Computed values

- ZrIr2Zn in Fm-3m, (110) surface, 8.9 Å film: DFT-PBEsol electronic DOS in a window of about ±0.2 eV centered on the Fermi energy 0.444 states/eV per atom
- Ti2Nb2C3N in R-3m, #166, (11-20) facet, 7.7-Å-thick slab: r2SCAN+SOC electronic DOS in a window of about ±0.2 eV centered on the Fermi energy 0.346 states/eV per atom
- HfPtZn in Cmcm, (100) surface, 8.6 Å film: DFT-PBEsol (remark: doubtful) electronic DOS in a window of about ±0.2 eV centered on the Fermi energy 0.628 states/eV per atom
- YCuBi2 in P4/nmm, #129: DFT (r2SCAN) (remark: doubtful) electronic DOS in a window of about ±0.2 eV centered on the Fermi energy 0.316 states/eV per atom
- PtSbAs in P21/c, #14, (010) facet, 9.4-Å-thick slab: DFT-PBEsol electronic DOS in a window of about ±0.2 eV centered on the Fermi energy 0.465 states/eV per atom
- La2GaTe in R-3m, #166: hybrid DFT (HSE06) electronic DOS in a window of about ±0.2 eV centered on the Fermi energy 0.446 states/eV per atom, average Fermi velocity 5.052 10⁵ m/s
- Ni5GeS2 in I4/mmm, #139, freestanding sheet, 2-layer: rVV10 electronic DOS in a window of about ±0.2 eV centered on the Fermi energy 0.680 states/eV per atom
- HfAgZn, (10-10) slab, thickness t ≈ 13 Å (ordered-cell indices): DFT-PBEsol electronic DOS in a window of about ±0.2 eV centered on the Fermi energy 0.764 states/eV per atom
- MgScHfFe in P4mm, (110) surface, 6.5 Å film: DFT-PBEsol (remark: doubtful) electronic DOS in a window of about ±0.2 eV centered on the Fermi energy 0.873 states/eV per atom
- Ti2Si in I4/mcm, #140, (100) facet, 12.2-Å-thick slab: HSE12s electronic DOS in a window of about ±0.2 eV centered on the Fermi energy 0.529 states/eV per atom
- ZrTaC2 in P4/nmm, (100) surface, 8.0 Å film: DFT-PBEsol electronic DOS in a window of about ±0.2 eV centered on the Fermi energy 0.336 states/eV per atom
- NaCl-type neptunium arsenide, (001) facet, 8.6-Å-thick slab: DFT (LDA) electronic DOS in a window of about ±0.2 eV centered on the Fermi energy 4.633 states/eV per atom, spin polarisation near the Fermi level 92.61 %, largest atomic spin magnetic moment 3.630 μB
- Ba4Au3, (10-11) slab, t ≈ 9 Å, outermost Ba atoms replaced with Ca: hybrid DFT (HSE06) electronic DOS in a window of about ±0.2 eV centered on the Fermi energy 0.757 states/eV per atom
- HfGe2BiO8, (100) slab, slab thickness of about 10 Å: vdW-DF2 electronic DOS in a window of about ±0.2 eV centered on the Fermi energy 0.211 states/eV per atom
- Sc3Te4 in C2/m, #12, (110) facet, 3.9-Å-thick slab: hybrid DFT (HSE06) electronic DOS in a window of about ±0.2 eV centered on the Fermi energy 0.598 states/eV per atom
- BaSr2Au6 in P6/mmm, #191: DFT-PBEsol (remark: doubtful) electronic DOS in a window of about ±0.2 eV centered on the Fermi energy 0.263 states/eV per atom
- BaIn2Ga2 in I4/mmm, #139, (100) facet, 9.5-Å-thick slab: r2SCAN+D3(BJ) electronic DOS in a window of about ±0.2 eV centered on the Fermi energy 0.536 states/eV per atom
- Y3C2 in R-3m: vdW-DF3-opt2 electronic DOS in a window of about ±0.2 eV centered on the Fermi energy 0.354 states/eV per atom
- Ti4In2C in I41/amd, #141, (001) facet, 6.4-Å-thick slab: DFT-PBEsol electronic DOS in a window of about ±0.2 eV centered on the Fermi energy 0.982 states/eV per atom
- Pd3Au3Ag in P63/m, (10-10) surface, 12.9 Å film: DFT (r2SCAN) electronic DOS in a window of about ±0.2 eV centered on the Fermi energy 0.543 states/eV per atom
- Pd3Au8 in C2/m, #12, (001) facet, 9.9-Å-thick slab: DFT-PBEsol electronic DOS in a window of about ±0.2 eV centered on the Fermi energy 0.351 states/eV per atom
- Nb8Sn in I4/mmm, #139, (110) facet, 13.9-Å-thick slab: DFT-PBEsol electronic DOS in a window of about ±0.2 eV centered on the Fermi energy 1.197 states/eV per atom
- Ti2Se3 in P21/m, #11: DFT (LDA) electronic DOS in a window of about ±0.2 eV centered on the Fermi energy 0.584 states/eV per atom
- Hf2MoPtSi2 in Pmc21, #26, (110) facet, 10.1-Å-thick slab: SCAN+rVV10 electronic DOS in a window of about ±0.2 eV centered on the Fermi energy 0.618 states/eV per atom
- TaRhP in Pnma, #62, (001) facet, 14.3-Å-thick slab: DFT (r2SCAN) electronic DOS in a window of about ±0.2 eV centered on the Fermi energy 0.665 states/eV per atom
- Pd3Zn2Al2 in R-3m, #166, (0001) facet, 20.4-Å-thick slab: optB86b-vdW electronic DOS in a window of about ±0.2 eV centered on the Fermi energy 0.318 states/eV per atom
- Pt3Sn4 in C2/m, #12, (001) facet, 16.2-Å-thick slab: DFT (r2SCAN) electronic DOS in a window of about ±0.2 eV centered on the Fermi energy 0.416 states/eV per atom
- CoPt2Pd2 in I4/mmm, #139, (110) facet, 3.8-Å-thick slab: hybrid DFT (HSE06) electronic DOS in a window of about ±0.2 eV centered on the Fermi energy 0.483 states/eV per atom, spin polarisation near the Fermi level -49.51 %, largest atomic spin magnetic moment 2.550 μB
- TiIrAu in C2/m: hybrid DFT (HSE06) electronic DOS in a window of about ±0.2 eV centered on the Fermi energy 0.397 states/eV per atom
- MgIn8 in I4/mmm: DFT-PBEsol (remark: doubtful) electronic DOS in a window of about ±0.2 eV centered on the Fermi energy 0.397 states/eV per atom
- VRh in Cmmm, #65, (100) facet, 17.3-Å-thick slab: DFT (r2SCAN) electronic DOS in a window of about ±0.2 eV centered on the Fermi energy 0.967 states/eV per atom
- TiCu2 in P63/mmc, #194, (10-10) facet, 12.5-Å-thick slab: DFT (r2SCAN) electronic DOS in a window of about ±0.2 eV centered on the Fermi energy 0.703 states/eV per atom, spin polarisation near the Fermi level 4.47 %, largest atomic spin magnetic moment 1.300 μB